Calculated properties

RPBE//r2SCAN+rVV10 gives the reaction O-Sn(iPr)(NMe2)2* + H2O → O-Sn(iPr)(NMe2)(OH)* + HNMe2 (co-reactant's ligand exchange; following O-H* + Sn(iPr)(NMe2)3 → O-Sn(iPr)(NMe2)2* + HNMe2; the grafted Sn is bonded to one O and one OH of the surface) on hydroxylated wurtzite ZnO(0001) with 5.6 bridging OH/nm² (1.08 nm² supercell) (remark: not checked against measurements; the polar slab has an unscreened field) an adsorption energy before reaction (negative if bound) of -0.54 eV, a reaction energy (from the separated reactants to the separated products) of -0.95 eV, a reaction energy (from the separated reactants to the separated products, at the best site found) of -1.99 eV, a reaction energy (from the separated reactants to the adsorbed products, before desorption) of -0.81 eV and a desorption energy of the gaseous product of -0.14 eV.
r2SCAN + transition-state theory with a kT/h prefactor gives a regular Al-O bond near the interface of Al2O3 on 4H-SiC(0001) (1.3 Å into the amorphous Al2O3 from interface 1, the Si face, (0001), of 4H-SiC against Al2O3, total charge 0, reaction: Al-O + H2O → Al-OH + H-O) (remark: one path at one site in one model; an end point may not be fully relaxed; r2SCAN's zero-point terms may not suit the hybrids; not checked against measurements) a log10 of the zero-point-corrected forward rate per second (at 125 °C) of -2.3, a log10 of the zero-point-corrected forward rate per second (at 400 °C) of 4.1, a log10 of the zero-point-corrected reverse rate per second (at 125 °C) of 10.5 and a log10 of the zero-point-corrected reverse rate per second (at 400 °C) of 11.7.
RPBE//rev-vdW-DF2 gives bond scission CH3OH* → CH3O* + H* on Mo(110) bearing 1.1 coadsorbed toluene per nm² (supercell area of 1.75 nm²) (remark: not checked against measurements) a reaction energy (each species adsorbed separately) of -1.30 eV.
RPBE//rev-vdW-DF2 predicts that the elementary step ZrI2(ads) + H(ads) → ZrI(ads) + HI(ads) on D023-ZrAl3(110) (Al termination) (remark: the path's real top is probably higher; only an estimate, as no saddle converged) has an activation barrier from the separately adsorbed reactants of 1.79 eV.
B3LYP-D4/C-PCM predicts that the first intermediate in the aqueous cleavage of the Si-Ge bond of Si(GeH3)3-GeH3 (a cluster model of SiGe) by water (helped by NH3) (3 further explicit waters, etchant at 1 mol/L, associative path; at this point: adduct) has a Si-Ge distance (bond to the leaving group) of 2.396 Å, a Si-O distance (new bond) of 1.856 Å and an angle between the new bond and the bond to the leaving group of 91 degrees.
HSE06 hybrid DFT predicts that O on As's site next to Sn on Ga's site in zinc-blende GaAs in F-43m (in its lowest form at each charge) (remark: the pair may not be bound) has a change in formation energy at a hydrostatic volume change of -1.5% (charge +2, Fermi level at the valence band top) of -2 meV, a change in formation energy at a hydrostatic volume change of +1.5% (charge +2, Fermi level at the valence band top) of -1 meV, a change in formation energy at -2% biaxial strain in the (001) plane in the most favourable orientation (charge +2, Fermi level at the valence band top) of 128 meV, a change in formation energy at +2% biaxial strain in the (001) plane in the most favourable orientation (charge +2, Fermi level at the valence band top) of 251 meV, a change in formation energy at -1% strain under uniaxial stress along [110] in the most favourable orientation (charge +2, Fermi level at the valence band top) of 77 meV and a change in formation energy at +1% strain under uniaxial stress along [110] in the most favourable orientation (charge +2, Fermi level at the valence band top) of 27 meV.
HSE06 hybrid DFT gives a Sn substitutional on Zn in zinc-blende ZnSe in F-43m, no. 216 (net magnetization 1 μB (q = +1), 0 μB (q = 0)) a mass-weighted displacement ΔQ between the charge states (+1/0) of 3.04 amu^½ Å and a largest displacement of an atom between the charge states (+1/0) of 0.15 Å.
ωB97M-V/C-PCM//B3LYP-D4 gives the aqueous cleavage of the Ti-O bond of Ti(OH)3-OTi(OH)3 (a cluster model of TiO2) by HF (3 further explicit waters, etchant at 1 mol/L, a path on which the metal first binds the new group) (remark: this method missed its lab check; includes the metal's uptake of water; the metal may hold too few waters; forms with a further bridge, which can be much lower, were left out) a Gibbs energy of the reactant complex relative to the separated reactants (25 °C) of -10.2 kJ/mol, a Gibbs energy of the first transition state relative to the separated reactants (Ti-F forms and H transfer, 25 °C) of -2.9 kJ/mol, a Gibbs energy of the intermediate relative to the separated reactants (with the bond whole and a new group other than water on the metal, 25 °C) of -54.4 kJ/mol, a Gibbs energy of the second transition state relative to the separated reactants (Ti-O breaks, 25 °C) of 0.2 kJ/mol and a Gibbs energy of the product complex relative to the separated reactants (25 °C) of -5.3 kJ/mol.
r2SCAN+rVV10 predicts that HBr adsorbed on α-cristobalite SiO2(101) with 4.9 OCH3 per nm² (intact molecule, surface coverage 0.61 nm^-2) (remark: distant slab atoms move, so it may depend on the cell's size; at best metastable, as a reacted form is lower in r2SCAN+rVV10) has a shortest hydrogen bond (Br-H···O, from the adsorbate's H to the acceptor) of 1.71 Å and a largest change in Br-H bond length on adsorption of 0.051 Å.
r2SCAN+rVV10 predicts that a gain peak (mostly the Si-H stretch of SiH bonded to Ge and two Si) in the infrared difference spectrum (after less before, reacting groups only, field normal to the surface, 20 cm-1 line width) of the step H* + H* → H2(g) (at two bonded surface atoms (Si-H and Ge-H)) on H-covered Si(110) surface (1.3 nm² surface cell) (remark: not checked against measurements; the product may have lower forms) has an infrared intensity gained (per cell, as that of one line of the same height) of 9.6 km/mol.
RPBE on r2SCAN geometries predicts that one impact of a neutral 50 eV Ar atom on Si0.5Ge0.5(100)-p(2×2) (clean, buckled dimers) (incident at 55° from the normal, on a line that passes 1.65 Å from Ge at the top and 1.99 Å from Ge 1.5 Å below the top, slab at 0 K) (remark: not checked against measurements; not converged with the k-mesh; one trajectory, not a mean) has a lasting energy change (of the relaxed slab and whatever left it, at rest, over the untouched slab and the free projectile) of 2.59 eV.
r2SCAN meta-GGA gives N on Si's site near the interface of pseudomorphic Si0.75Ge0.25 on Si(001) (3.7 Å into the Si from interface 1, at a site bonded to 4 Si) (remark: one site in one model; the same calculation in HSE06 missed its lab check) a transition level above valence band of Si0.75Ge0.25 (0/-1) of 0.40 eV.
HSE06 hybrid DFT predicts that a defect pair of a Sn substitutional on Hf and a La substitutional on Hf in baddeleyite-type HfO2 (charge 0, spin 1/2, about C1 symmetry, nucleus: Hf with 7 O at 2.02 to 2.30 Å, 2.16 Å from the atom with the most spin) (remark: the isotropic part lacks core polarization) has an isotropic ¹⁷⁷Hf hyperfine coupling a of -8.96 MHz and an axial ¹⁷⁷Hf hyperfine coupling b (A∥ = a + 2b) of 1.12 MHz.
rev-vdW-DF2 gives the band of the bend of OH bonded to two Al (mixed with the rock of CH3 bonded to Al; the 2nd highest in wavenumber of 3 such; 2 modes per cell) at the reacting site after the step O-SiMe3* + Al2Me6 → O-Al2Me5* + SiMe4 (earlier: SiMe3(NMe2) binds at O-H and loses NMe2 as HNMe2) on hydroxylated α-Al2O3(0001) slab bearing 15.3 bridging OH per square nanometer of surface (1.4 nm² surface cell) (remark: such values missed their lab check in r2SCAN+rVV10; the product may have lower forms; less sure, as it couples to atoms that were held) a harmonic wavenumber (intensity-weighted mean) of 853 cm-1.
HSE06 hybrid DFT gives a Pt substitutional on Si in zinc-blende SiC (3C polytype, charge -1, spin 3/2, about Td symmetry, nucleus: C with 4 Si at 1.88 to 1.89 Å, 5.66 Å from the atom with the most spin, mean of 4 alike) a principal ¹³C hyperfine value (smallest in size) of 1.07 MHz, a principal ¹³C hyperfine value (middle in size) of 1.07 MHz, a principal ¹³C hyperfine value (largest in size) of 1.27 MHz and a core-polarization part of the isotropic ¹³C hyperfine coupling of 0.02 MHz.
harmonic transition-state theory on r2SCAN+rVV10//rev-vdW-DF2 predicts that SiHCl3* → SiCl3* + H* on Co/Si-terminated CoSi(100) with 3.4 preadsorbed CO per nm² (supercell area of 1.17 nm²) (remark: the same calculation in rev-vdW-DF2 missed its lab check on clean surfaces' barriers; an earlier saddle may be higher; the slab's lower magnetic state isn't used; may be too fast, as any rise to the separated fragments isn't counted) has a log10 of the reaction probability per collision from the gas (300 °C, if the layer doesn't block it) of 0.0.
PBE0-D4//rev-vdW-DF2 gives the sublimation 1/2 Hf2(C7H17N2O)2(OEt)6(s) → HfC13H32N2O4(g) (C7H17N2O has SMILES CN(C)CC([O-])CN(C)C) (molecular crystal, SG P-1, 2 f.u./primitive cell, hypothetical packing from the Ti analog, disordered structure modeled as ordered) (remark: the same calculation in rev-vdW-DF2 missed its lab check on differences between like compounds) a static sublimation energy (no vibrations) of 159.5 kJ/mol and a sublimation enthalpy at 298 K (estimated as the static energy minus 2RT) of 154.5 kJ/mol.
rev-vdW-DF2//r2SCAN+rVV10 gives initially bare Rh(111), after adsorbing 12.1 O per nm² (0.75 nm² cell) (remark: a rebuilt layer, which a real surface needn't reach; r2SCAN+rVV10 missed its lab check on level shifts; r2SCAN+rVV10's magnetism here may be an artefact) a work function of 6.52 eV and a change in work function from the unmodified surface of 1.08 eV.
PBEsol ΔSCF on r2SCAN geometries gives a defect pair of a missing O atom and Si on the Hf site in zircon-type HfSiO4 (charge 0, atom: O with 2 Si at 1.67 to 1.71 Å and 1 Hf at 2.19 Å, 1.7 Å from the defect) (remark: such values missed their lab check) a core-level O 1s binding-energy shift (relative to the perfect crystal) of 1.40 eV.
rev-vdW-DF2 gives the band of the Al-N stretch of NH2 bonded to Al and Hf (one mode per cell) at the reacting site before the step N-H* + N-Hf(NH2)3* → (N)2Hf(NH2)2* + NH3 (earlier: HfCl4 binds at N-H and loses Cl as HCl, then NH3 replaces the grafted group's Cl with NH2, releasing HCl (three times)) on (10-10) face of AlN whose topmost Al atoms each carry one NH2 and whose topmost N atoms each carry one H (0.9 nm² surface cell) a mean length of the stretching bonds of 1.887 Å.
optB88-vdW//rev-vdW-DF2 predicts that decomposition of SiH2I2* to SiH2I* + I* on Ru/Si-terminated RuSi(110) in the CsCl structure type, preloaded with 12.3 O/nm² (supercell area of 0.97 nm²) (remark: the same calculation in rev-vdW-DF2 missed its lab check on clean surfaces' barriers; the layer has a lower arrangement that the search missed; the surface itself rearranges; counts from the reactant's rearranged layer; the search may have missed a lower arrangement of the layer; may include a further rebuilding of the surface; it binds differently on the clean surface; the clean surface's value is doubtful) has an energy of the transition state less that on the clean surface, both relative to the gas of 2.34 eV.
r2SCAN meta-GGA gives an O atom (bonded to 3 Ga; 2.32 Å from the defect) at interstitial H (charge +1; as a hydroxyl; nearest metals Ga at 2.4 Å, Ga at 2.4 Å, Ga at 2.7 Å, In at 3.1 Å and Ga at 3.1 Å) in amorphous indium gallium zinc oxide with an atomic ratio of In:Ga:Zn = 1:4:1 (remark: such values missed their lab check; a learned potential made the glass) a quadrupole coupling C_Q of ¹⁷O of 4.43 MHz and a field-gradient asymmetry η of 0.11.
r2SCAN+rVV10 predicts that the reaction Si-H + HCl → Si-Cl + H2 of one molecule with one Si-H bond in silicon-rich hydrogenated amorphous silicon nitride (SiN:H) with 13% H (modelled as Si52N56H16) (at one 1.48 Å bond picked as typical, with the attacked Si bonded to 1 H, 2 N and 1 Si, and the leaving H to 1 Si) (remark: this method missed its lab check on reaction energies; the glass is a bond-switching model) has a free energy of reaction (each gas at 1 bar, with the by-product removed to the gas, 25 °C) of -0.31 eV, a free energy of reaction (each gas at 1 bar, with the by-product removed to the gas, 400 °C) of -0.21 eV and a free energy of reaction (each gas at 1 bar, with the by-product removed to the gas, 900 °C) of -0.10 eV.
LAK on r2SCAN geometries predicts that an In atom (bonded to 5 O; 3.77 Å from the defect) at an O vacancy holding two H (charge 0; as two H on metals; the missing O was bonded to 1 In, 1 Ga and 1 Zn; nearest metals Ga at 1.7 Å, Zn at 2.0 Å, In at 2.6 Å, Zn at 3.0 Å and In at 3.6 Å) in low-density a-InGaZnO4 model with ρ = 5.24 g·cm⁻³ (remark: such values missed their lab check, which had only other elements; a learned potential made the glass; includes a lasting rearrangement of the glass) has a quadrupole coupling C_Q of ¹¹⁵In of -348 MHz.
BEEF-vdW on rev-vdW-DF2 geometries predicts that an ordered monolayer of the amine C10H6F17N (R-NH2 → RNH2*, R = 1H,1H,2H,2H-perfluorodecyl) on clean Re(0001) (remark: this kind of calculation missed its lab check) has a packing density with the lowest energy per molecule (out of 2.54, 3.05 and 3.81) of 2.54 molecules/nm².
G0W0@ωB97X-D3(BJ)//ωB97X-D3(BJ) gives gaseous Co(SiH3)(CO)4 (name: tetracarbonyl(silyl)cobalt) (remark: not checked against measurements) a binding energy of occupied level 1 (counted from the highest, with levels of like energy grouped) of 8.7 eV, a binding energy of occupied level 2 (counted from the highest, with levels of like energy grouped) of 10.0 eV, a binding energy of occupied level 3 (counted from the highest, with levels of like energy grouped) of 10.0 eV, a binding energy of occupied level 4 (counted from the highest, with levels of like energy grouped) of 12.4 eV, a binding energy of occupied level 5 (counted from the highest, with levels of like energy grouped) of 15.4 eV and a binding energy of occupied level 6 (counted from the highest, with levels of like energy grouped) of 15.9 eV.
rev-vdW-DF2 gives CH3O on the Al-terminated (100) surface of NiAl (remark: this method missed its lab check) a formation energy (against CH4(g), H2O(g) and H2(g)) of -0.83 eV.
r2SCAN meta-GGA gives vanadium (V, which isn't a vacancy) on C's site in Si2CN4 in Aea2 a distance from the V atom to its nearest neighbour, N (charge +2) of 1.64 Å, a displacement of the V atom from the lattice site (charge +2) of 1.20 Å, a distance from the V atom to its nearest neighbour, N (charge +1) of 1.66 Å, a displacement of the V atom from the lattice site (charge +1) of 1.14 Å, a distance from the V atom to its nearest neighbour, N (charge 0) of 1.68 Å and a displacement of the V atom from the lattice site (charge 0) of 1.14 Å.
TASK gives an N vacancy near the interface of Si3N4 on Si(111) (2.4 Å into the amorphous Si3N4 from interface 1, at a site bonded to 3 Si) (remark: one site in one model; one charge is only metastable; the same calculation in HSE06 missed its lab check) a transition level above valence band of Si (+1/0) of 2.25 eV.
r2SCAN on HSE06 geometries gives a Ca substitutional on Ga in wurtzite GaN in P63mc, no. 186 (charge +1, spin 1, about Cs symmetry, nucleus: N with 3 Ga at 1.96 to 1.98 Å and 1 Ca at 2.26 Å, with the most spin, mean of 2 alike) (remark: in a test radical the isotropic part was over 25% off the all-electron value) an isotropic ¹⁴N hyperfine coupling a of 18.0 MHz and an axial ¹⁴N hyperfine coupling b (A∥ = a + 2b) of 13.3 MHz.
r2SCAN+rVV10 predicts that a neutral S atom on C's site in H-covered (110) surface of diamond (1.07 nm² supercell) (remark: this method missed its lab check; a carrier lies partly on the slab's underside; its electronic state is in doubt; the reference's carrier lies at the surface, so it depends on that one's depth) has a segregation energy from the fifth atomic layer to the top atomic layer (negative if favourable) of -6.02 eV, a segregation energy from the fifth atomic layer to the third atomic layer (negative if favourable) of -0.47 eV and a segregation energy from the fifth atomic layer to the fourth atomic layer (negative if favourable) of -0.08 eV.
r2SCAN on r2SCAN+rVV10 geometries predicts that the reaction Se-Se + HCl → Se-Cl + H-Se of one molecule with one Se-Se bond in As2Se3 in the amorphous state (at one 2.35 Å bond picked for a low transition state and for a low product, with the attacked Se bonded to 1 Se and 1 As, and the leaving Se to 1 Se and 1 As at an angle of 92° to the bond) (remark: barely checked against measurements; a learned potential made the glass; probably about 0.2 eV too low, to judge by coupled cluster on molecules; the highest of 2 saddles) has a transition-state energy (relative to the free gas and the empty glass) of 0.97 eV and an activation barrier (from the molecule's lowest state beside the bond) of 0.58 eV.